Within one-shot HSE06 on r2SCAN+rVV10 orbitals and geometries, a free-standing (112) film of 8 cation layers cut from tetragonal (P42/nmc) Hf0.5Zr0.5O2 (indexed on a 3.6 × 3.6 × 5.2 Å cell, Hf and Zr in alternate planes, with 3 HCl taken up on each face per 37 Å² cell) (remark: not checked against measurements; it may have no barrier to the lower form; only metastable) is found to have a surface energy γ (mean of both faces, relative to the crystal and free HCl at 0 K) of -0.2 J/m^2 and a total energy referenced to the bulk monoclinic (P21/c) crystal and isolated HCl molecules at T = 0 K of 61.6 meV per cation.